First-principles data

Compound  Space group  System  Theory  Remark  Result
InGaZnO₄ in the amorphous phase  -  O atom (bonded to 2 In, 1 Ga and 1 Zn; 2.91 Å from the defect) at an O vacancy (charge 0; the missing O was bonded to 3 In; nearest metals In at 1.7 Å, In at 1.8 Å, In at 2.1 Å, Zn at 3.1 Å and In at 3.2 Å)  HSE06 on r2SCAN geometries  such values missed their lab check; a learned potential made the glass  ¹⁷O QCC (C_Q) 2.09 MHz
clean W(100) surface  -  one impact of a neutral 25 eV He atom, normal incidence, impact parameters 0.42 Å to top-layer W and 1.76 Å to W at depth 1.5 Å, slab at 0 K, depth measured from the topmost host atom, positive inward  r2SCAN molecular dynamics  one trajectory, not a mean  instantaneous depth of the bombarding particle 13 fs into the trajectory -1.49 Å; instantaneous depth of the bombarding particle 15 fs into the trajectory -1.87 Å; instantaneous depth of the bombarding particle 16.9 fs into the trajectory -2.26 Å; instantaneous depth of the bombarding particle 20.8 fs into the trajectory -3.03 Å; instantaneous depth of the bombarding particle 22.7 fs into the trajectory -3.42 Å
LuPtAs  P63/mmc  r2SCAN structure  r2SCAN meta-GGA  -  product of bulk resistivity and electron mean free path for current along a, with constant mean free path 44.0 ×10⁻¹⁶ Ω m²; ρλ along the c axis at constant λ 16.3 ×10⁻¹⁶ Ω m²; resistivity-mean free path product ρλ in the constant-λ approximation (from the orientationally averaged conductivity) 28.0 ×10⁻¹⁶ Ω m²
bare Cu(111)  -  reaction [C11H19O2]* + Ru(tmm)(CO)3 → [C11H19O2]Ru(tmm)(CO)2* + CO (Ru(tmm)(CO)3 = tricarbonyl(trimethylenemethane)ruthenium) at a full inhibitor layer of 2,2,6,6-tetramethyl-3,5-heptanedione (enol) (bound by Hthd → C11H19O2* + ½ H2; 1.3 per nm²), 1.48 nm² cell, gas at 10 Pa  transition-state theory on optB88-vdW//r2SCAN+rVV10  not checked against measurements; from a constrained structure, not a true saddle; with estimated vibrations  log10 of the rate constant from the adsorbed state in s⁻¹ at 250 °C -3.0
gas-phase dissociative ionization e⁻ + SbMe2(iPr) → SbMe2⁺ + iPr + 2 e⁻  -  -  ωB97M-V//ωB97X-D3(BJ)  not checked against measurements  thermodynamic threshold energy at 0 K 9.70 eV
the reaction SiH2I* → SiH2* + I* on Ru/Si-terminated CsCl-type RuSi(110)  -  -  RPBE//rev-vdW-DF2  no saddle was found on the path  ΔE_max of the proposed path vs. adsorbed reactant 0.13 eV
diamond (C)  -  substitutional Cu, charge -1, spin 1, about C2v symmetry, nucleus: Cu with 8 C at 1.76 to 2.49 Å, part of the defect and with the most spin  r2SCAN on HSE06 geometries  transition-metal guests' couplings missed their lab check; the orbital term is left out, and may be large  ⁶³Cu anisotropic hyperfine constant b (A∥ = a + 2b) -53.2 MHz
non-crystalline Al₂O₃ with 7.2 surface OH groups per square nanometer  -  full inhibitor layer of isopropanol (bound by iPrOH + OH* → C3H7O* + H2O), 3.6 molecules per nm² in a 1.11 nm² surface cell  r2SCAN+rVV10  one patch of a glass that a learned potential made; the slab has a lower form  diameter of the largest hole left once the weakest-bound molecule is removed 4.4 Å; vdW surface coverage fraction 0.82; largest gap diameter 1.8 Å; average adsorbate height above the surface (to the top atom of each molecule) 2.8 Å
AlN(0001), with NH2 on three in four of the top Al atoms and NH3 on the rest, carrying the product of N-H* + Mo(NtBu)2(NMe2)2 → N-Mo(NtBu)2(NMe2)* + HNMe2  -  reaction Mo(NtBu)2(NMe2)* + H2 → MoH(NtBu)2* + HNMe2, 1.00 nm² cell  optB88-vdW//r2SCAN+rVV10  not checked against measurements; the polar slab has an unscreened field; the precursor's own reaction is doubtful; the reference surface relaxed to a lower form  transition-state energy relative to the separated reactants 1.66 eV; reaction energy before product desorption, relative to the separated reactants 0.33 eV; net reaction energy with reactants and products at infinite separation 0.91 eV; product desorption energy 0.58 eV
amorphous gallium-zinc oxide (1:2 Ga:Zn)  -  O vacancy (charge +1; the missing O was bonded to 1 Ga and 3 Zn; nearest metals Zn at 2.0 Å, Zn at 2.1 Å, Zn at 2.3 Å, Zn at 3.0 Å and Ga at 3.0 Å)  HSE06 hybrid DFT  not checked against measurements; a learned potential made the glass  energy of charge state q minus the mean energy of states q−1 and q+1 (q is never stable when positive) 0.81 eV
gaseous Y(OH)3  -  name: trihydroxoyttrium  ωB97X-D3(BJ)  -  q_Hirshfeld(Y) 0.99 e; sum of the O and H Hirshfeld charges in each hydroxo ligand -0.33 e
polar orthorhombic (Pca21) ZrO2 with Lu on 3.12% of the cation sites and Ta on 3.12% of the cation sites  -  stress-free, one quasi-random Zr30LuTaO64 cell  DFT-LDA  not checked against measurements  lattice parameter a 5.213 Å; b-axis lattice parameter 5.016 Å; c-axis lattice parameter 5.031 Å